First-principles data

Within LDA, Mg3Cd3SeTe5 in P3m1 is found to have a hole mass (harmonic mean over directions) of 0.280 m_e.
Within r2SCAN, SrLuCuSe2S in Cmc21 is found to have a hole mass (harmonic mean over directions) of 0.557 m_e, a highest zone-centre vibration of the computed cell of 274.4 cm⁻¹ and an energy of mixing from SrLuCuSe3 and SrLuCuS3 in the Cmcm structure of 8.482 meV/atom.
Ba4SbI2Cl3 in Cm was studied in r2SCAN+D3(BJ), where its hole mass (harmonic mean over directions) equals 0.695 m_e.
Within r2SCAN, MgZn4O5 in I-4 is found to have a hole mass (harmonic mean over directions) of 0.713 m_e.